DFT results

DFT-r2SCAN predicts that SnCl3Br in Pmn21 (at 1 GPa) has a mean electron effective mass of 0.77 electron masses. DFT-PBEsol gives orthorhombic La<sub>4</sub>PtO<sub>8</sub> in #65 (P = 6 GPa) a mean electron effective mass of 0.56 electron masses. r2SCAN+D3(BJ) predicts that trigonal IrTeF in #156 has a mean electron effective mass of 0.98 electron masses. rVV10 gives C18H10Cl2O2S2 in P-1 (remark: doubtful) a mean electron effective mass of 5.05 electron masses. MS2 gives Cs2NaRhF6 in Fm-3m a mean electron effective mass of 1.88 electron masses. DFT-HSE06 predicts that rhombohedral Ir<sub>4</sub>Sb<sub>4</sub>SeS<sub>3</sub> in #146 has a mean electron effective mass of 0.92 electron masses. DFT-HSE06 predicts that tetragonal Al<sub>4</sub>SnGeTe<sub>2</sub> in #82 has a mean electron effective mass of 0.20 electron masses. DFT-r2SCAN gives tetragonal B<sub>2</sub>PAs in #122 (+1.6% [001] uniaxial strain, lateral dimensions fixed) a mean electron effective mass of 0.29 electron masses. DFT-r2SCAN predicts that monoclinic K<sub>3</sub>Ag<sub>2</sub>AuAs<sub>2</sub> in #12 ((001) plane strained biaxially by -1.2%) has a mean electron effective mass of 0.24 electron masses. DFT-PBEsol predicts that rhombohedral NaLi<sub>2</sub>Rh<sub>3</sub>S<sub>6</sub> in #148 (-0.8% uniaxial deformation along [0001]) has a mean electron effective mass of 0.38 electron masses. rVV10 predicts that C10H12P2O4 in P-1 has a mean electron effective mass of 1.65 electron masses. DFT-PBEsol predicts that orthorhombic AsTaO<sub>4</sub> in #36 has a mean electron effective mass of 2.25 electron masses. MS2 predicts that rhombohedral CsRbSn<sub>2</sub>O<sub>3</sub> in #166 has a mean electron effective mass of 0.32 electron masses. DFT-PBEsol predicts that monoclinic lead orthogermanate in #14 has a mean electron effective mass of 0.76 electron masses. DFT-PBEsol predicts that rhombohedral SnSi<sub>5</sub>C<sub>6</sub> in #146 (-2% uniaxial deformation along [0001]) (remark: doubtful) has a mean electron effective mass of 0.38 electron masses. HLE17 gives Al7As4Sb3 in R3 a mean electron effective mass of 0.12 electron masses. DFT (LDA) gives hexagonal GeHBr<sub>3</sub> in #173 a mean electron effective mass of 0.78 electron masses. rev-vdW-DF2 gives Ge6SnSe8 in R-3 (+1.2% shear strain between [1-100] and [0001]) (remark: doubtful: the gap is so narrow that the bands may be inverted) a mean electron effective mass of 0.79 electron masses. DFT-PBEsol predicts that orthorhombic Cs<sub>2</sub>AuBi in #63 (under biaxial strain of +3% in the (100) plane, other dimensions fixed) has a mean electron effective mass of 0.21 electron masses. DFT-PBEsol predicts that rhombohedral BeMg<sub>3</sub>S<sub>2</sub>Se<sub>2</sub> in #160 ((10-10) plane strained biaxially by -1.5%) has a mean electron effective mass of 0.25 electron masses. DFT-HSE06 gives monoclinic ThZrTiO<sub>6</sub> in #8 (+0.8% uniaxial deformation along [100]) (remark: doubtful: the k-points may have missed a band edge, or a crossing of bands) a mean electron effective mass of 3.04 electron masses. TASK predicts that tetragonal SrMoS<sub>4</sub> in #141 ((001) plane strained biaxially by +1.5%) has a mean electron effective mass of 0.75 electron masses. rev-vdW-DF2 predicts that orthorhombic C<sub>2</sub>N<sub>2</sub>Te<sub>3</sub> in #62 ((100) plane strained biaxially by +2.4%) has a mean electron effective mass of 0.61 electron masses. rVV10 predicts that C5H4F2OS2 in C2/c (+0.5% biaxial strain in the (100) plane) (remark: doubtful) has a mean electron effective mass of 2.35 electron masses. BEEF-vdW predicts that triclinic C<sub>10</sub>H<sub>16</sub>N<sub>2</sub>S<sub>2</sub> in #2 (P = 1 GPa) (remark: doubtful) has a mean electron effective mass of 1.68 electron masses. DFT (LDA) gives B8 magnesium telluride ((0001) plane strained biaxially by +1.5%) a mean electron effective mass of 0.26 electron masses. DFT-r2SCAN predicts that rhombohedral In<sub>6</sub>WO<sub>12</sub> in #148 (+2.4% uniaxial deformation along [0001]) has a mean electron effective mass of 0.26 electron masses. HSE06+D3(BJ) gives C12H10Cl2CdN2O4 in P-1 (remark: doubtful) a mean electron effective mass of 6.00 electron masses. DFT-PBEsol gives tetragonal Sc<sub>3</sub>Ga<sub>2</sub>N<sub>5</sub> in #119 a mean electron effective mass of 0.81 electron masses. SCAN gives rhombohedral TlInF<sub>6</sub> in #148 a mean electron effective mass of 0.52 electron masses. DFT-PBEsol gives Na2SeO4 in Cmcm (+0.75% uniaxial strain along [010]) a mean electron effective mass of 0.55 electron masses. HSE06+D3 gives SO2 in Aea2 (at 1 GPa) a mean electron effective mass of 2.28 electron masses.